DFT results

According to r²SCAN, an O atom (bonded to 3 Ga and 1 Zn at 1.84 to 2.19 Å) in amorphous indium gallium zinc oxide with an atomic ratio of In:Ga:Zn = 1:4:1 (pristine structure from quench run 4) (remark: such values missed their lab check; a learned potential made the glass) has a ¹⁷O quadrupole coupling C_Q (eQV_zz/h) of 3.46 MHz and a quadrupole asymmetry parameter η of 0.73.